## MgCrO4 (magnesium chromate) (space group Cmcm)
r²SCAN+rVV10 results
elongation of the equilibrium shape: 1.14
flatness of the equilibrium shape: 1.36
share of the equilibrium shape on its main form of face: 39 %
mean surface energy of the equilibrium shape: 0.76 J/m²
formation energy of a 5 nm particle: -2.237 eV per atom
sphericity of the equilibrium shape: 0.91

## Mn3O2F4 (space group P4_2/mnm)
r²SCAN+U results
volume: 11.8 Å³ per atom

## CuPtTe4 (space group P2/m)
r2SCAN meta-GGA results
formation energy: -0.21 eV per atom

## Zr10Hg3Sb3 (space group P-62m)
r2SCAN meta-GGA results
elongation of the equilibrium shape: 1
flatness of the equilibrium shape: 1.06
share of the equilibrium shape on its main form of face: 37.1 %
mean surface energy of the equilibrium shape: 1.51 J/m²
formation energy of a 5 nm particle: -0.261 eV per atom
sphericity of the equilibrium shape: 0.96

## Ga26BiN27 (space group Fm-3m), (1 1 1) facet
r2SCAN meta-GGA results
remark: may be polar
surface energy: 1.68 J/m²

## GaNd3O6 (space group Cmc2_1)
HSE06 hybrid DFT results
density: 6.67 g/cm³
energy above competing phases: -10 meV/atom

## In2Ca2Sr2N (space group I4_1/amd)
r2SCAN meta-GGA results
magnetic moment: 0.00 μB per atom

## MgCl6 (space group P-1)
HSE06 hybrid DFT results
calculated band gap: 3.55 eV

## AlGd3N (space group Pm-3m)
r2SCAN meta-GGA results
magnetic moment: 4.36 μB per atom

## IrMn3Nb2 (space group P6_3/mmc)
r2SCAN meta-GGA results
magnetic moment: 0.00 μB per atom

## SrGe2 (space group P-3m1), (01-11) surface
the study of adsorption in HSE06+D4 (starting from r²SCAN's structures) results
adsorption energy of H by HSE06+D4: -0.39 eV
adsorption energy of S by HSE06+D4: -1.54 eV
adsorption energy of H less that of S by HSE06+D4: 1.15 eV

## BaPb2(CO3)2F2 (space group R-3m)
r²SCAN+rVV10 results
bulk modulus: 60 GPa

## MgB4 (space group Pnma), (210) surface
band alignment in G0W0 (on r²SCAN's bands) results
remark: about 1.6 eV less on a face of like energy
ionisation energy by G0W0: 4.30 eV
electron affinity by G0W0 at the most stable face: 3.51 eV

## K6CdBr8 (space group Fm-3m)
r²SCAN+rVV10 results
density: 3.02 g/cm³
energy above competing phases: 18 meV/atom
cohesive energy: 3.03 eV/atom

## Cr5P4O16 (space group P-1), (1 1 -3) facet
r²SCAN+U+rVV10 results
surface energy: 0.95 J/m²

## InRhCa (space group Pnma)
r²SCAN+rVV10 results
magnetic moment: 0.00 μB per atom

## SnNb2CP6O24 (space group R3), (10-10) facet
r2SCAN meta-GGA results
remark: may be polar
surface energy: 0.98 J/m²

## B3 beryllium sulphide, C dopant on a S site
r²SCAN, against HSE06's band edges results
defect's donor level, below the conduction-band bottom: 3.43 eV
defect's acceptor level, above the valence-band top: 1.27 eV
defect's deepest level, from the nearer band edge: 1.64 eV

## In3Ir2Sc3 (space group P-62m), (20-21) facet
r²SCAN+rVV10 results
surface energy: 1.54 J/m²

## ordered FeGe0.5Si0.5 (space group P4/mmm)
GGA-PBEsol results
formation energy: -0.33 eV per atom

## ordered Mg0.25Cd0.25Zn0.5Se (space group I-42m)
r²SCAN+rVV10 results
magnetic moment: 0.00 μB per atom

## Zn2Au3Ba3 (space group Cmcm), neutral Zn vacancy
GGA-PBEsol results
change of the net moment by a vacancy: 0.00 μB

## In2TeSe (space group P-6m2)
r2SCAN meta-GGA results
shear modulus: 11 GPa
Young's modulus: 26 GPa

## GaBe2Hf2 (space group P4/mbm), (2 1 0) facet
r2SCAN meta-GGA results
surface energy: 2.26 J/m²